Q: What does PBEsol give for β-Cu2P2O7 (-1% biaxial strain in the (100) plane) (remark: not the ground state)?
A: The average DOS within approximately ±0.4 eV of the Fermi level is 0.176 states/eV per atom, the spin polarization around the Fermi energy is -18.88 %, the highest spin moment of any atom is 0.604 μ_B, the strain energy is 1.551 meV atom⁻¹ and the direction-averaged in-plane stress σip (positive for tension) is -1.901 GPa.

Q: What does LDA give for RbZrFeAs2 (I-4m2) (spins alternating (110) planes) (remark: doubtful)?
A: The average DOS within approximately ±0.4 eV of the Fermi level is 0.770 states/eV per atom.